Computed values

orthorhombic Co2GaN3 (cobalt gallium nitride) (No. 44) | r²SCAN | rigidity modulus 57 GPa | Young's modulus of elasticity 153 GPa
tetragonal ordered Hg0.25Cd0.25Zn0.5Te (No. 82), H_i defect | the study of a defect (r²SCAN+rVV10, against HSE06's band edges) | defect formation energy (DFE) with EF at the center of the band gap, under defect-favoring growth conditions 1.77 eV
perovskite YGaO3 (Pnma) | r²SCAN, of the electrons alone, at long wavelengths | birefringence Δn 0.031 | RI 2.049
triclinic ordered Li2Hg0.5Cd0.5SnS4 (No. 1) | r²SCAN+rVV10 | energy above the lowest-energy combination of other phases 39 meV per atom
rhombohedral Mg3SiTe (No. 166) | r²SCAN+rVV10 | volume per atom 25.8 Å3/atom
triclinic Sc4Sn3O12 (scandium tin oxide) (No. 2) | r²SCAN | bulk modulus 186 GPa
alpha-bismuth orthoniobate | r²SCAN | density 7.23 g/cm³ | energy above the lowest-energy combination of other phases -38 meV per atom | cohesion energy 5.65 eV atom⁻¹ [experiment: BiNbO4 (phase not stated): density 7.297 g/cm³ (from XRD lattice parameters)]
triclinic CaPbLu7Al7O24 (No. 1) | PBE0 | calculated E_gap 5.92 eV
monoclinic LiCuZnTe2 (lithium copper zinc telluride) (No. 8) | r²SCAN | magnetic moment per atom 0.00 μB per atom
monoclinic Ti6BN3 (No. 11), (20-1) facet | r²SCAN | electron work function 4.30 eV
orthorhombic PtSbI (No. 59) | r²SCAN+D3 | bulk modulus 31 GPa
rhombohedral Ta4S9 (tantalum sulfide) (No. 160) | r²SCAN+rVV10 | formation energy from the elements -1.02 eV atom⁻¹
tetragonal Rb2Cu3O4 (rubidium copper oxide) (No. 139), (001) facet | r²SCAN+U+rVV10 | surface energy γ 0.24 J m-2
rhombohedral Ca3GeSe2S2 (No. 166) | r²SCAN+rVV10 | rigidity modulus 41 GPa | Young's modulus of elasticity 101 GPa
Lu3Hf2N5 (R-3m), neutral N vacancy, N-rich | r²SCAN | formation energy 4.45 eV
hexagonal Nd3BeAlS7 (neodymium beryllium aluminum sulfide) (No. 173), P_S defect | the study of a defect (r²SCAN, against HSE06's band edges) | defect formation energy (DFE) with EF at the center of the band gap, under defect-favoring growth conditions 0.81 eV